Computed values

Formula  Space group  Theory  Drude plasma energy [eV]  rms Fermi velocity [×10⁶ m/s]  Logarithmic average phonon frequency ω_log [meV]  Allen–Dynes root-mean-square phonon frequency ω_2 [meV]  EPC constant λ × second moment of the phonon energy ⟨ω²⟩ [meV²]  Phonon energy ħω where cumulative λ(ω) reaches λ/2 [meV]
TaW  Imma  PBEsol + SOC  6.7  0.65  17  18  110  18